Simulation summary

Compound	Symmetry	Functional	net magnetization [Bohr magnetons per atom]
MoB₂S₄	P3	r²SCAN+rVV10	0.00